dissociative step H2* → 2 H* on the Ir(211) slab precovered to 2.2 MeCp nm⁻², surface cell area 1.82 nm²
functional: optB88-vdW//rev-vdW-DF2
remark: the same calculation in rev-vdW-DF2 missed its lab check on clean surfaces' barriers; the barrier may be too high, as the path starts above the reactants' lowest state; the saddle is mainly another motion than the bond's breaking; the clean surface's value is doubtful; the clean surface's cell may differ in width
coverage-induced shift of the transition-state energy from its clean-surface value, both relative to the gas phase: 0.22 eV